{"compound": "single Co atom adsorbed on unsupported monolayer h-BN with an O-substituted B vacancy (3 rim sites occupied by O)", "method": "rev-vdW-DF2 on r2SCAN+rVV10 geometries", "remark": "not checked against measurements; assumes that the spin changes freely", "barrier to pass through the sheet from where it lands [eV]": 1.29}
{"compound": "one Mg atom on free-standing monolayer 1H-NbS2 with two S vacancies, one in each face and as close as they can be", "method": "RPBE on rev-vdW-DF2 geometries", "remark": "not checked against measurements", "barrier to pass through the sheet from where it lands [eV]": 1.78}